Simulation summary

Crystal, System, Theory, Remark, Energy relative to the polar form [meV per 4-atom cell]
an SnS-type monolayer of SnS, "in a form with no polar shift, on the polar form's lattice", GGA-PBEsol, not checked against measurements, 2.20